Ti_Si at the CoSi₂(111) (Si-terminated)/TaN(0001) (WC-type, N-terminated) coincidence interface (one solute per 0.86 nm² of interface, lattice-matched at 7:12 surface cells with a 10.9° twist, mismatch strain of -2.2% and -2.2% taken up by TaN) was studied in r2SCAN (remark: not checked against measurements; an idealized interface, with no sites tried inside the TaN; a lower structure may exist; the clean interface may be only metastable; the conductor would break within itself first; the fracture surfaces are metastable), where its free-surface segregation energy from a substitutional site in bulk CoSi₂ (negative if bound), solute on the CoSi₂ fracture surface equals -0.29 eV.

Cu substituting for Si at the coincidence interface of Si-terminated CoSi2(111) with N-terminated wurtzite AlN(000-1) (one solute atom per 1.10 nm², matched at 9:13 surface cells, rotated by 13.9°, AlN strained by 0.7% and 0.7%) was studied in r2SCAN (remark: not checked against measurements; an idealized interface, with no sites tried inside the AlN; the conductor would break within itself first), where its free-surface segregation energy from a substitutional site in bulk CoSi₂ (negative if bound), solute on the CoSi₂ fracture surface equals -0.34 eV.